- Al$_{2}$GaLiAs$_{2}$Se$_{2}$ (P$\bar{4}$m2), carriers: holes: a model fitted to full electron-phonon transport (PBEsol, on bands fitted to HSE06's, with spin-orbit coupling) optimal orientation-averaged p-type S²σ from a model fitted to full e-ph matrix elements 5.5 μW/(cm K²)